Simulation summary

With MACE-MPA-0 (machine-learned potential), we obtain for N substituting for P (next to 4 Ga) in In2Ga4P5As [R3] (1 in 10) an energy of substitution of 1.5 eV.
Calculations on a K substitutional on La (K_La) in rhombohedral Mg₉LaY₂ [R3̄m] (1 in 4) with AM05 (remark: doubtful: it includes the strain energy of another functional's geometry) yield an energy of substitution of 1.2 eV.
With r²SCAN, we obtain for an As substitutional on O (As_O) (site 1 of 4) in monoclinic CuZnP₂O₇ [C2] (1 in 28) an energy of substitution of 5.5 eV.
With PET-OMAD-S (machine-learned potential), we obtain for an Ag substitutional on Cu (Ag_Cu) in hexagonal HfCu₂ [P6/mmm] (1 in 24) an energy of substitution of 0.4 eV.
With GGA-PBEsol, we obtain for Ca substituting for La in LaCuO3 [Ama2] (1 in 8) an energy of substitution of 3.6 eV.
With HSE, we obtain for a Bi substitutional on Sn (Bi_Sn) in a sheet of ZrSnS₄ (1 in 6) (remark: doubtful: the cell isn't fully relaxed) an energy of substitution of 1.3 eV.
Calculations on Bi substituting for Sb in rhombohedral Sb2Te3 [R-3m] (1 in 14) with r2SCAN+rVV10 yield an energy of substitution of -0.3 eV.
With r²SCAN, we obtain for an Al substitutional on As (Al_As) in hexagonal Ta₄C₂SbAs [P6̄m2] (1 in 4) an energy of substitution of 1.6 eV.